Calculated properties

HSE06-D3(BJ)//r²SCAN+rVV10 gives the reaction Hf* + 4 F* + Hacac(g) → Hf vacancy + HfF3(acac)(g) + HF(g) at a top Hf atom (originally bonded to 5 F and 1 O) on am-HfO2 with 6.7 F per nm² of surface (A = 1.19 nm² per surface cell) (remark: r2SCAN+rVV10 missed its lab check on which materials etch; one patch of a glass that a learned potential made; the surface is metastable, as it has a lower form) an overall reaction energy per atom removed of 3.69 eV.

rev-vdW-DF2 gives Al(C2H5)Cl_ads → Al(C2H5)_ads + Cl_ads on aluminum-terminated Al3Ta(110) (remark: this method missed its lab check; no saddle was found on the path; the top lies below the separated reactants or products) an energy of the proposed path's top above the adsorbed reactant of 0.37 eV.

r²SCAN+rVV10 predicts that the reaction H2O(g) → OH* + H* (dissociative adsorption) at the two atoms of one dimer (bare Ge and bare Ge) on otherwise H-covered Ge(001)-2×1 (2.56 nm² cell) has a zero-point correction to the activation barrier (from the adsorbed state) of -0.16 eV, a zero-point correction to the transition-state energy (relative to the separated reactants) of -0.07 eV, a zero-point correction to the adsorption energy before reaction of 0.09 eV and a zero-point correction to the reaction energy (from the separated reactants to the product) of -0.01 eV.

PBE0-D3(BJ)//ωB97X-D3(BJ) predicts that the gas-phase ion-pair formation e⁻ + SiMe2(NHtBu) → SiMe2⁻ + NHtBu⁺ (rearranged) + e⁻ (remark: not checked against measurements) has a thermochemical threshold energy at 0 K of 7.65 eV.

r²SCAN+rVV10 predicts that one Li atom on free-standing monolayer 1T-SnS2 with one S vacancy in the upper face (remark: not checked against measurements) has a barrier to pass through the sheet from where it lands (from above) of 1.47 eV and a barrier to pass through the sheet from where it lands (from below) of 2.11 eV.

rev-vdW-DF2//r²SCAN+rVV10 gives the reaction CH3S* → CH3* + S* at a full inhibitor layer of methanethiol (bound by MeSH → CH3S* + ½ H2; 6.2 per nm²) on bare TiN(100) (1.78 nm² cell) (remark: r2SCAN+rVV10 missed its lab check on layers' densities and losses) an activation barrier of 1.80 eV.

r²SCAN+rVV10 predicts that antipolar orthorhombic (Pbca) Hf0.5Zr0.5O2 with Gd on 6.25% of the cation sites and compensating vacancies on 1.56% of the O sites (clamped to the polar phase's (001) plane at +1% biaxial strain, in its own lowest orientation, one quasi-random Hf15Zr15Gd2O63 cell) has an effective coordination number of Gd of 6.4, a mean bond length of Gd of 2.296 Å, an effective coordination number of Hf of 6.8, a mean bond length of Hf of 2.139 Å, an effective coordination number of Zr of 6.7 and a mean bond length of Zr of 2.151 Å.

harmonic transition-state theory on optB88-vdW//rev-vdW-DF2 gives CH2CH* → C2H2* + H* on the Mo/Si-terminated (110) surface of tetragonal MoSi2 (remark: the same calculation in rev-vdW-DF2 missed its lab check on barriers) a log10 of the forward rate constant in s⁻¹ (200 °C) of 10.1, a log10 of the forward rate constant in s⁻¹ (300 °C) of 10.5, a log10 of the forward rate constant in s⁻¹ (400 °C) of 10.9 and a log10 of the backward rate constant in s⁻¹ (300 °C, per site at unit coverages) of 5.9.